DFT results

compound & space group & case & theory & remark & ionization energy [eV] \\
\hline
barium zinc oxysulfide & Pca2$_1$ & (100) surface plane, 12.5 Å thick & sX-LDA & - & 4.91 \\
thallium iron bromide TlFeBr$_3$ & Pnma & (010) surface plane, 3.8 Å thick & GGA-PBEsol & - & 4.76 \\
NaH$_3$ZnO$_3$ & P4$_2$bc & (110) surface plane, 7.6 Å thick & PBEsol+D3(BJ) & - & 6.18 \\
Ba3SiCl2 & Immm & (100) surface, 4.7 Å film & HSE & - & 2.23 \\
CuIn$_2$Se$_3$Cl & Cm & (010) surface plane, 6.1 Å thick & r2SCAN+D3(BJ)-ATM & - & 5.62 \\
Na5BrI4 & I4/mmm & (100) surface, 9.0 Å film & GGA-PBEsol & - & 5.62 \\
intermetallic Na$_2$Li$_2$CaBi$_2$ & R-3m & (11-20) surface plane, 12.3 Å thick & GGA-PBEsol & - & 3.71 \\
ReOF2 & - & sheet & HSE & doubtful: the k-points may have missed a band edge, or a crossing of bands & 7.39 \\
rubidium hexafluorobismuthate & R-3 & (11-20) surface plane, 3.9 Å thick & HISS & - & 12.15 \\
barium bismuth oxide Ba$_5$Bi$_2$O$_2$ & C2/m & (010) surface plane, 11.1 Å thick & PBEsol+D3 & - & 1.55 \\
NaNiO2 & Pmmn & (010) surface, 9.0 Å film & optB88-vdW & - & 3.97 \\
Rb$_2$CuAuCl$_2$Br$_4$ & I4/mmm & (100) surface plane, 11.1 Å thick & HSE & - & 6.44 \\
LiScSi$_2$O$_6$ clinopyroxene & C2/c & (001) surface plane, 7.5 Å thick & r2SCAN+D3(BJ) & - & 6.13 \\
orthorhombic perovskite zinc metagermanate & - & (100) surface plane, 5.1 Å thick & GGA-PBEsol & - & 6.45 \\
CuInSTe & Cc & (010) surface, 12.4 Å film & GGA-PBEsol & - & 4.90 \\
Bi$_2$Te$_2$Se & P2$_1$/m & (010) surface plane, 8.7 Å thick & DFT-LDA & doubtful: the cells may differ in a second way, such as a distortion that only some of them made, so their differences needn't come from the stated change & 5.39 \\
SnSSe & C2/m & freestanding sheet, 2-layer-thick film & r2SCAN+D3(BJ) & - & 6.45 \\
magnesium mercury selenide MgHg$_2$Se$_3$ & Imm2 & (100) surface plane, 4.3 Å thick & GGA-PBEsol & - & 5.65 \\
Hf2PtNiSi2 & R3m & (11-20) surface, 10.4 Å film & HSE12s & - & 4.11 \\
Ca4N2BrI & R-3m & (11-20) surface, 7.4 Å film & r2SCAN+rVV10+SOC & - & 3.46 \\
Ba$_2$InO$_3$Cl & P4/nmm & (100) surface plane, 10.5 Å thick & vdW-DF & - & 4.29 \\
MgTiN2 & R-3m & (11-20) surface, 10.5 Å film & HSE & - & 4.57 \\
In$_3$Al$_2$PSb$_4$ & R3m & (11-20) surface plane, 6.6 Å thick & GGA-PBEsol & - & 4.90 \\
strontium technetium oxide SrTcO$_3$ & C2/m & (100) surface plane, 12.2 Å thick & r²SCAN & - & 3.60 \\